* BaSiS3 (C2/m): EV93 hole mass (harmonic mean over directions) 1.705 m_e
* C2H6Zn (P21/c), at 1 GPa: r2SCAN+D4 (remark: doubtful) hole mass (harmonic mean over directions) 1.997 m_e
* Cu4Cl2IBr (I-4): GFN1-xTB (tight binding) hole mass (harmonic mean over directions) 1.860 m_e, shear modulus (Hill average) 13.78 GPa, Young's modulus (Hill average) 38.14 GPa, elastic constant C11 64.59 GPa, elastic constant C12 48.51 GPa
* C14H10Br2 (P21/c), at 0.5 GPa: r2SCAN+D3(BJ) hole mass (harmonic mean over directions) 4.730 m_e